Calculated properties

| Compound | Functional | Remark | Entropy of reaction at 298 K and 1 bar [J/(mol K)] | Zero-point energy difference (products minus reactants) [kJ mol⁻¹] |
|---|---|---|---|---|
| the gas-phase protolysis SiH(N(CH3)2)3 + CH3SH → Si(N(CH3)2)3(SCH3) + H2 | ωB97X-D3(BJ) | - | -52.5 | -10.5 |
| the gas-phase oxygen transfer Ir(CH2CHCH2)(CO)3 + N2O → IrO(CH2CHCH2)(CO)3 + N2 | ωB97X-D3(BJ) | a species has a lower, rearranged form | 20.3 | -9.5 |